* Ir(111) slab with a p(2×2) array of O adatoms in threefold fcc positions (¼ monolayer), Cl atom (bonded to Si; one of 2 alike) of intact adsorbed SiH2Cl2, adsorbate coverage of 0.98 per nm²: PBEsol ΔSCF on r2SCAN+rVV10 geometries (remark: its lab check passed, but had no case like this; at best metastable, as a reacted form is lower) Fermi-referenced Cl 2p3/2 XPS binding energy calibrated to a single measured peak 199.66 eV
* m-HfO2, Fe interstitial (Fe_i), isotropic average, +3 charge state, 3 unpaired spins, electron-phonon scattering not included: PBEsol (partly with r2SCAN force constants) + T-matrix and Boltzmann transport (remark: the same calculation in r2SCAN missed its lab check on dopants that give free carriers; the defect's scattering is probably a little low; leaves out scattering by the defect's spin or reorientation; the host's anharmonic force constants fit less well than usual) critical defect concentration for a 10% drop in κL at 300 K 3.4e+19 cm^-3, critical defect concentration for a 50% drop in κL at 300 K 5.4e+20 cm^-3
* reaction N2H4* → NH2NH* + H* on Ru(0001) precovered with 0.6 cymene per nm², 1.59 nm² cell, cymene: p-cymene: RPBE//rev-vdW-DF2 (remark: any barrier to entering the layer is left out) apparent activation barrier, referenced to the gas-phase reactant 0.30 eV
* gaseous Mo(NtBu)2Br⁺, singlet, cation of: bromobis(tert-butylimido)molybdenum: ωB97X-D3(BJ) Mo–N distance (center to ligand) 1.691 angstrom, Mo–Br distance 2.374 angstrom, angle Br-Mo-N 104 deg, N–Mo–N angle 109 deg